Calculated properties

| Crystal | Symmetry | System | Method | Remark | Result |
|---|---|---|---|---|---|
| pristine (110) facet of Ta | - | ordered monolayer of the alcohol C18H38O (R-OH → RO* + ½ H2, R = octadecyl), coverage 3.72 molecules nm⁻², 2 per surface cell | rev-vdW-DF2 | - | tail gauche bond count 0 per cell; mean molecule–substrate bond count 3 per molecule; average O–Ta bond length (molecule–surface) 2.23 Å |
| bare Pt(111) | - | surface Pt atom (bonded to H and 9 Pt; 0.1 Å above the adsorbate-free surface's top heavy atom) beside reacted AsH3 (split into As (on Pt) and 3 × H (on Pt)), coverage 0.94 per nm² | r2SCAN ΔSCF on r2SCAN+rVV10 geometries | its lab check passed, but had no case like this; other products may be lower | Pt 4f7/2 binding energy (referenced to the Fermi level, calibrated to one measured line) 71.65 eV; Pt 4f7/2 relative binding energy (substrate line set to zero) 0.59 eV; Pt 4f7/2 BE shift from the substrate line (initial-state part only) 0.12 eV; screening component of the substrate-referenced platinum 4f7/2 binding-energy shift 0.47 eV |
| diamond cubic Si | Fd-3m, No. 227 | Au substitutional neighboring a Sn substitutional, charge +1, spin 1, about C3v symmetry, nucleus: Si with 3 Si at 2.34 to 2.37 Å and 1 Sn at 2.54 Å, 4.24 Å from the atom with the most spin, mean of 3 alike | HSE | the ground state is unsure; the isotropic part lacks core polarization | A_iso(²⁹Si) -2.48 MHz; axial spin-dipolar term b of the ²⁹Si A-tensor (A∥ = a_iso + 2b) -1.62 MHz |
| hydroxylated wurtzite ZnO(0001), with 5.6 bridging OH per nm² | - | ordered monolayer of the aminosilane C10H17NSi (O-H* + R-SiMe2(NMe2) → O-SiMe2R* + HNMe2, R = phenyl), 2.22 molecules per nm², 2 per cell | rev-vdW-DF2 | not checked against measurements; the polar slab has an unscreened field | grafting energy per molecule from the vapour onto the ungrafted surface (favourable when negative) -1.13 eV; reaction energy per unit area relative to the uncoated surface and gas-phase molecules (negative = favorable) -2.5 eV/nm² |
| non-crystalline In–Ga–Zn oxide with [In]:[Ga]:[Zn] = 2:1:3 | - | In atom (with a share of the trapped electrons; neighbours O at 2.07, 2.11, 2.21 and 2.64 Å; nearest metal In at 2.74 Å; 3.52 Å from the defect) at interstitial H (charge -1; as a hydroxyl; nearest metals Zn at 2.4 Å, Zn at 2.5 Å, Ga at 2.5 Å, In at 2.8 Å and Ga at 3.0 Å) | HSE06 on r2SCAN geometries | such values missed their lab check, which had only other elements; a learned potential made the glass; metals trap two of the electrons, and in HSE06 such forms are almost never as stable as charge +1; includes a lasting rearrangement of the glass | ¹¹⁵In quadrupolar coupling constant C_Q -315 MHz; quadrupolar asymmetry 0.84 |
| Pca2₁ Hf0.5Zr0.5O2 with 6.25% Sr on cation sites, compensated by vacancies on 3.12% of O sites | - | ε = +2% (biaxial), (111) film, Hf15Zr15Sr2O62 SQS supercell, uniform P reversal, oxygen moving across the cation planes via a Pbcm structure | r2SCAN+rVV10 | - | average anion displacement during polarization switching, measured against the cations 0.738 Å; effective charge per anion over the polarization reversal path -2.01 e |
| aqueous-phase scission of the silicon–tin bond in SiH2(OH)-SnH3 (a molecular model for SiGeSn) by the F⁻ ion | - | extra explicit waters: 3, etchant: 1 M, mechanism: associative | LC-ωPBE-D3(BJ)/SMD//B3LYP-D4 | this method missed its lab check; the change with temperature is unreliable; rough, as its top isn't a saddle | lg(k/s⁻¹) per bond from Eyring theory at 80 °C and c(etchant) = 1 mol/L 5.1 |
| non-crystalline In-Zn oxide of metal composition In:Zn = 5:1 | - | In atom (bonded to 5 O and 1 H; to 5 O without the defect; 2.13 Å from the defect) at interstitial H (charge -1; as H on metal; nearest metals In at 1.8 Å, In at 2.1 Å, In at 2.8 Å, In at 3.1 Å and In at 3.2 Å) | HSE06 on r2SCAN geometries | such values missed their lab check, which had only other elements; a learned potential made the glass; usually not the lowest form at this charge | ¹¹⁵In quadrupolar coupling constant C_Q -51 MHz |
| pristine molybdenum (110) substrate | - | Mo atom (bonded to 4 N, and to 2 Mo of the surface) of intact adsorbed Mo(NtBu)2(NMe2)2, 0.65 nm⁻² coverage | PBEsol ΔSCF on r2SCAN+rVV10 geometries | not checked against measurements; at best metastable, as a reacted form is lower; less sure for a transition metal in a compound | core-level Mo 3d5/2 binding-energy shift (relative to Mo bonded to 4 N in gaseous Mo(NtBu)2(NMe2)2, after adding the adsorbate-free surface's work function) -1.93 eV |
| gaseous Fe(CO)5 | - | name: pentacarbonyliron | binary-encounter-Bethe (BEB) theory on G0W0 levels//ωB97X-D3(BJ) | not checked against measurements | total ionization cross section at an incident electron energy of 10 eV 0.289 Å²; total ionization cross section at an incident electron energy of 12 eV 0.795 Å²; total ionization cross section at an incident electron energy of 15 eV 1.50 Å²; total ionization cross section at an incident electron energy of 20 eV 4.30 Å²; total ionization cross section at an incident electron energy of 30 eV 9.95 Å²; total ionization cross section at an incident electron energy of 50 eV 15.6 Å² |
| cleavage of the Si-N bond in Si(NH2)2(OH)-NHSiH3 (a Si3N4 model cluster) by aqueous F⁻ | - | extra explicit waters: 2, etchant: 1 M, mechanism: associative | ωB97M-V/SMD//B3LYP-D4 | this method missed its lab check | ΔG_RC relative to isolated reactants (T = 25 °C) 13.0 kJ/mol; ΔG of TS1 for Si-F bond formation at 25 °C with respect to the separate reactants 48.5 kJ/mol; ΔG(INT1, adduct) at 25 °C relative to separated reactants 21.5 kJ/mol; relative Gibbs energy of TS2 (hydrogen transfer, 25 °C, separated reactants as zero) 60.6 kJ/mol; ΔG of the second intermediate vs. separated reactants (adduct, 25 °C) 60.6 kJ/mol; ΔG of the product complex vs. separated reactants (25 °C) 2.5 kJ/mol |
| protolysis VOCl3 + (CH3)2NNH2 → VO(CH3N(CH3)NH)Cl2 + HCl (gas phase) | - | - | transition-state theory with Eckart tunneling on r2SCAN-D4//ωB97X-D3(BJ) | the same calculation in ωB97M-V missed its lab check on rates; overstated, as the saddle lies below the reactants | base-10 logarithm of the limiting high-pressure rate constant k_∞ in cm³ molecule⁻¹ s⁻¹ at 100 °C -13.7; base-10 logarithm of the limiting high-pressure rate constant k_∞ in cm³ molecule⁻¹ s⁻¹ at 200 °C -14.1; base-10 logarithm of the limiting high-pressure rate constant k_∞ in cm³ molecule⁻¹ s⁻¹ at 300 °C -14.4; base-10 logarithm of the limiting high-pressure rate constant k_∞ in cm³ molecule⁻¹ s⁻¹ at 400 °C -14.5 |
| clean Ge(100)-p(2×2) with buckled dimers | - | Pt atom (bonded to 4 C, and to 2 Ge of the surface) of intact adsorbed Pt(MeCp)Me3, 0.78 nm⁻² coverage | r2SCAN ΔSCF on r2SCAN+rVV10 geometries | not checked against measurements; partly dissociated, with a bond stretched by over 18%; at best metastable, as a reacted form is lower; less sure for a transition metal in a compound | core-level Pt 4f7/2 binding-energy shift (relative to Pt bonded to 8 C in gaseous Pt(MeCp)Me3) -1.27 eV; initial-state part of the Pt 4f7/2 shift (relative to Pt bonded to 8 C in gaseous Pt(MeCp)Me3) 0.82 eV; final-state (screening) part of the Pt 4f7/2 shift (relative to Pt bonded to 8 C in gaseous Pt(MeCp)Me3) -2.09 eV |
| reaction Ir(cyclo[CH2CH2CHCHCH2CHCHCH])(Cp)* → Ir(Cp)* + cyclo[CH2CH2CHCHCH2CHCHCH]* on Ir(100) | - | - | optB88-vdW//rev-vdW-DF2 | this method puts whole depositions too far uphill; an adsorbate's ring lies on the surface, and has nearly left its metal | ΔE_r (each adsorbed species calculated separately) -0.84 eV |
| Ru | P63/mmc | ordered alloy with Te on 1 of 16 Ru sites, neutral Ru15Te cell of symmetry P-6m2, in tension along [0001], other stresses relaxed | RPBE | - | true tensile stress at 1% strain 4.11 GPa; true tensile stress at 2.5% strain 9.88 GPa; true tensile stress at 5% strain 18.3 GPa; true tensile stress at 7.5% strain 24.6 GPa; true tensile stress at 10% strain 28.5 GPa; true tensile stress at 11.2% strain 29.6 GPa |
| Ge dangling-bond defect of the Ge_2O≡Ge type near the interface of Al2O3 on Ge(001) | - | 0.9 Å into the Ge from interface 1, the upper (001) face of Ge against Al2O3, total charge 0, reaction: Ge• + HF → Ge-F + H | r²SCAN | one path at one site in one model; the released atom ends up bonded, not free; the products have a lower arrangement; only H's modes are counted; not checked against measurements | vibrational zero-point term in the forward activation barrier for ¹H -0.164 eV; zero-point vibrational energy (ZPVE) correction to the forward barrier height, deuterium case -0.116 eV; zero-point energy correction to the reverse barrier for hydrogen -0.102 eV; ZPE correction to the reverse activation energy (D) -0.072 eV; zero-point energy contribution to ΔE of reaction, with hydrogen -0.062 eV; reaction ZPE change, products minus reactants, with D -0.044 eV |
| fifth transition state in the aqueous cleavage of the Ge-Ge bond of Ge(OH)3-GeH3 (a cluster model of germanium) by water (helped by H3PO4) | - | 3 further explicit waters, etchant at 1 mol/L, associative path; at this point: 2 H transfers | B3LYP-D4/C-PCM | - | distance between the central Ge and the leaving Ge 4.885 Å; imaginary frequency magnitude 616 1/cm |
| intermediate species in the vapor-phase ligand exchange of Ir(CH3)3F3 with Al(CH3)3 producing Ir(CH3)4F2 and Al(CH3)2F | - | doublet, whose only reacting bonds are the old Al-C and the new Al-F, off the path | r2SCAN-D4//ωB97X-D3(BJ) | not checked against measurements; strong spin-orbit coupling is left out | H − H(separated reactants) at 298 K -180.7 kJ/mol |
| one Ge interstitial in phosphorus-doped silica glass with one P per eight Si | - | defect charge +3, E_F at mid-gap, mean over cells (lowest-energy site in each) | r²SCAN | not checked against measurements; the glass is a bond-switching model | E_sol vs. bulk Ge 7.17 eV; solution energy with a gas-phase Ge atom as reference 3.29 eV |
| reaction Al(CH3)2Cl* → Al(CH3)Cl* + CH3* on Al-terminated Al3Ta(110) precovered with 3.6 N(CH3)2 per nm² | - | supercell area of 1.4 nm² | harmonic transition-state theory on RPBE//rev-vdW-DF2 | the layer rearranges into a higher form than its reference, and a lower one may exist; may be too fast, as any rise to the separated fragments isn't counted; the reactant is unbound in this method, so this means little | log10 k_fwd (s⁻¹) at 200 °C 8.2; log10 k_fwd (s⁻¹) at 300 °C 9.1; log10 k_fwd (s⁻¹) at 400 °C 9.8 |
| anatase TiO2 | - | Cr atom occupying a Ti lattice site, charge +2, spin 1, about Cs symmetry, nucleus: O with 1 Cr at 1.78 Å and 2 Ti at 2.02 Å, 1.78 Å from the atom with the most spin | PBEsol on HSE06 geometries | a lower, rearranged state exists; the ground state is unsure; not a gapped ground state in this method | isotropic hyperfine interaction with the oxygen-17 nucleus 1.55 MHz; anisotropic ¹⁷O hyperfine coupling constant b (A∥ = a + 2b) -3.20 MHz; ¹⁷O nuclear quadrupole coupling e²Qq/h -1.54 MHz; net unpaired spin inside the atomic Voronoi polyhedron -0.010 electrons |
| unsaturated bond on a Si atom bonded to three O atoms, close to the interface of SiO2 on Si(001) | - | 3.1 Å into the amorphous SiO2 from interface 1, total charge 0, reaction: Si• + HF → Si-F + H | r²SCAN | one path at one site in one model; the products have a lower arrangement; not checked against measurements | formation energy of the final state from the neutral dangling bond and gas-phase HF -1.20 eV |
| NbSi2 | P6222, No. 180 | H interstitial, p(H2) = 1 bar, compound formation neglected | RPBE on rescaled r2SCAN geometries | not checked against measurements | log10 of the hydrogen solubility (atoms per host atom) at 100 °C -15.9; log10 of the hydrogen solubility (atoms per host atom) at 400 °C -10.4; log10 of the hydrogen solubility (atoms per host atom) at 800 °C -7.9 |
| the aqueous cleavage of the Si-O bond of Si(C6H5)(OH)2-OSiH3 (a cluster model of a low-k film or a silane's monolayer) by H3PO4 | - | 3 further explicit waters, etchant at 1 mol/L, associative path | LC-ωPBE-D3(BJ)/SMD//B3LYP-D4 | this method missed its lab check; in ωB97M-V/SMD it lies below a neighboring minimum, so is no barrier from that side | ΔG of TS1 for Si-O bond formation at 25 °C with respect to the separate reactants 54.8 kJ/mol |
| theta-Al2O3 | - | Si atom occupying an Al lattice site neighboring a missing O atom, charge 0, spin 1/2, on the Al site with 4 O at a mean 1.77 Å and the O site with 3 Al at a mean 1.79 Å, about C1 symmetry, nucleus: O with 4 Al at 1.79 to 2.01 Å, 2.01 Å from the atom with the most spin | HSE | - | site-projected net spin of p character (PAW sphere) 0.023 electrons |
| reaction CN* → C* + N* on Al/Cu-terminated θ-CuAl2(101) | - | - | harmonic transition-state theory on RPBE//rev-vdW-DF2 | the saddle has no imaginary mode on a rigid slab; the surface itself rearranges | log10 k_fwd (s⁻¹) at 200 °C -7.7; log10 k_fwd (s⁻¹) at 300 °C -4.2; log10 k_fwd (s⁻¹) at 400 °C -1.7 |
| amorphous Al2O3 between W(110) electrodes with 6.2 more O per nm² | - | O atom (bonded to 3 Al at 1.73 to 1.82 Å; 2.8 Å from the defect's centre; 3.3 Å into the amorphous Al2O3 from the electrode's outer plane) at N on O's site (1.2 Å outside the electrode's outer plane) in a stack | LAK ΔSCF on r2SCAN geometries | atoms' shifts narrowly missed their lab check; one small model of the interface; the stack has a lower, rebuilt form; the shift's zero is unsure by a few tenths of an eV | O 1s CLS vs. the mean BE 3–5.5 Å from the metal in defect-free a-Al2O3 -0.19 eV |
| aminated monoclinic HfO2(001) with 3.8 × 10¹⁴ cm⁻² bridging NH2 and 3.8 × 10¹⁴ cm⁻² bridging OH | - | O atom (bonded to H and C; donating an H bond to N, donating an H bond to O) of intact adsorbed acetylacetone (enol), 0.95 nm⁻² coverage | HSE06 ΔSCF on r2SCAN+rVV10 geometries | its lab check passed, but had no case like this; the surface is metastable, as it has a lower form; at best metastable, as a reacted form is lower | O 1s binding energy (referenced to the vacuum level of the adsorbate-free surface, calibrated to one measured line) 538.65 eV; O 1s relative binding energy (substrate line set to zero) 3.95 eV |
| InP | F-43m, No. 216 | ordered substitutional alloy with Ge occupying 1/8 of the In sites, F-43m In7GeP8 cell, zero net charge, (111)[11-2] shear deformation with all other strains free to relax | r²SCAN | - | volumetric strain at a shear strain of 42% -7.9 % |
| the aqueous equilibrium [Zr(OH)4(H2O)2] + C6H13NO4 ⇌ [Zr(C6H10NO4)(OH)(H2O)2] + 3 H2O | - | ligand, in any protonation state: bicinate | r2SCAN-D4/SMD//B3LYP-D4 with no outer waters | not checked against measurements, and ωB97M-V/SMD's mean absolute error on binding constants is 9.3 log units | decimal logarithm of the equilibrium constant K at 25 °C 7.0 |
| non-crystalline In–Ga–Zn oxide with [In]:[Ga]:[Zn] = 1:2:1 | - | Ga atom (bonded to 4 O; 3.61 Å from the defect) at an O vacancy holding one H (charge +1; as H on metal; the missing O was bonded to 1 In and 2 Ga; nearest metals Ga at 1.8 Å, Ga at 2.2 Å, In at 3.3 Å, In at 3.4 Å and Ga at 3.5 Å) | HSE06 on r2SCAN geometries | such values missed their lab check; a learned potential made the glass | C_Q(⁷¹Ga) 16.9 MHz |
| a Ga vacancy with added H near the interface of amorphous HfO2 on amorphous InGaZnO4 | - | 1.0 Å into the amorphous InGaZnO4 from interface 1 | r²SCAN | one site in one model; includes a wider rearrangement of the stack; an unsure charge correction; its depth differs with its charge; not checked against measurements | binding energy (positive if bound) relative to interstitial H 5.8 Å into the amorphous InGaZnO4, Fermi level at mid-gap of amorphous InGaZnO4 0.25 eV |